Computed values

We ran r2SCAN+rVV10 on NaYSn₂Cl₈ (P2/m, No. 10) and found that its VB1–VB2 splitting is 0.16 eV. We ran r2SCAN on Ti₄AgIn (Cmmm, No. 65) and found that its modulus of rigidity is 38.2 GPa, its modulus of elasticity in tension is 103 GPa, its Poisson ratio (ν) is 0.34, its D_calc is 6.45 g cm⁻³, its bulk modulus is 109 GPa and its elastic anisotropy (universal index) is 12. We ran r2SCAN on Zr₅Mn₄In (P4/mmm, No. 123) and found that its mean Bader basin volume V_Bader of Zr is 18.1 Å^3, its mean Bader basin volume V_Bader of Mn is 20.1 Å^3 and its mean Bader basin volume V_Bader of In is 26.2 Å^3. When BaAgTe₂Se₄ (I4̄2m, No. 121) is calculated with r2SCAN+rVV10, the plasma energy is 4.05 eV, the rms electron group velocity at E_F is 6.40 ×10⁵ m/s, the ρλ is 21.0 ×10⁻¹⁶ Ω m², the minimum plasma frequency is 2.01 eV, the ħω_p (max) is 4.75 eV and the product of resistivity and electron mean free path along the most favourable axis is 15.8 ×10⁻¹⁶ Ω m².